Compound	Space group	Functional	Result
C6H7N3	P21/c	r2SCAN+rVV10	rate of change of the band gap with pressure -67.4 meV/GPa; calculated band-gap deformation potential dE_g/d ln V 0.80 eV; calculated hydrostatic deformation potential of the lowest direct gap (dE/d ln V) 0.57 eV; bulk modulus B 11.8 GPa
C3H8Cl5N2NaO2Os	P-1	r2SCAN+rVV10	rate of change of the band gap with pressure -21.2 meV/GPa; calculated band-gap deformation potential dE_g/d ln V 0.34 eV; calculated hydrostatic deformation potential of the lowest direct gap (dE/d ln V) 0.26 eV; volume dependence of the magnetic moment, ∂ln m/∂ln V 0.13; bulk modulus B 16.2 GPa